Simulation summary

Formula & Method & Result \\
\hline
trigonal SrSb₂O₆(112̄0) grown on monoclinic ZnSiO₃(100) & r2SCAN+rVV10 with HSE06 band edges & valence band lineup (SrSb₂O₆ measured from ZnSiO₃) -0.878 eV; conduction band lineup (SrSb₂O₆ measured from ZnSiO₃) -1.57 eV \\
cubic SrTiO₃(100) grown on γ-Bi₂MoO₆(100) & r2SCAN+rVV10 with HSE06 band edges & valence band lineup (SrTiO₃ measured from Bi₂MoO₆) 0.0528 eV; conduction band lineup (SrTiO₃ measured from Bi₂MoO₆) 0.343 eV \\
tetragonal MgF₂(110) grown on cubic BeSe(110) & r2SCAN+rVV10 with HSE06 band edges & valence band lineup (MgF₂ measured from BeSe) -5.58 eV; conduction band lineup (MgF₂ measured from BeSe) 0.711 eV \\
tetragonal LaOBr(001) grown on hexagonal CuI(101̄0) & r2SCAN+rVV10 with HSE06 band edges & valence band lineup (LaOBr measured from CuI) -1.82 eV; conduction band lineup (LaOBr measured from CuI) 0.607 eV \\